Computed values

transition-state theory on ωB97M-V//r2SCAN+rVV10 gives MoOF4 adsorbed on methylated amorphous SiO2 (a model of SiOCH), with 2.8 Si-CH3 and 1.4 OH per nm² (1.45 nm² cell, gas at 10 Pa) (remark: not checked against measurements; one patch of a glass that a learned potential made; the slab may have a lower form) a log10 of the equilibrium site occupancy (fraction of sites) by the intact molecule at 250 °C, neglecting reactions of -5.2.